First-principles data

* manganese impurity at the CSL Σ5 (310)[001] symmetric tilt boundary in fcc iridium, substituting for Ir 2.3 Å from the boundary plane, one solute atom per 0.94 nm²: r2SCAN (remark: this method missed its lab check) solute binding energy relative to a substitutional site in bulk Ir, negative if bound 0.01 eV
* O segregant at the N-terminated Ir(111)/WC-type TaN(0001) coincidence interface, most stable interstitial site, one solute atom per 1.02 nm², matched at 16:13 surface cells, rotated by 13.9°, TaN strained by 2.7% and 2.7%: r2SCAN (remark: not checked against measurements; an idealized interface, with no sites tried inside the TaN) solute binding energy relative to a substitutional site in bulk Ir, negative if bound -2.21 eV
* Cu at the coincidence interface of Ir(111) with O-terminated α-quartz SiO2(0001), one solute atom per 0.83 nm², matched at 13:4 surface cells, rotated by 13.9°, SiO2 strained by -0.4% and -0.4%: r2SCAN (remark: not checked against measurements; an idealized interface, with no sites tried inside the SiO2; the partner has distorted) impurity segregation energy from substitutional solution in bulk iridium, energetically most favourable site (negative if bound) -0.94 eV
* F at the coincidence interface of Ir(111) with N-terminated TiN(111), substituting on the most open Ir site, one solute atom per 1.02 nm², matched at 16:13 surface cells, rotated by 13.9°, TiN strained by 0.8% and 0.8%: r2SCAN (remark: not checked against measurements; an idealized interface, with no sites tried inside the TiN; the solute relaxes over 1 Å off that site) solute binding energy relative to a substitutional site in bulk Ir, negative if bound -2.09 eV